Calculated properties

With detailed balance with unit sticking on r²SCAN+rVV10//rev-vdW-DF2, we obtain for adsorbed BHI2 on Mo(321) (remark: the same calculation in rev-vdW-DF2 missed its lab check on binding energies; some starts fell apart, so it may be short-lived) a lg(k_des/s⁻¹) at T = 200 °C of 0.7, a lg(k_des/s⁻¹) at T = 300 °C of 3.5 and a lg(k_des/s⁻¹) at T = 400 °C of 5.4.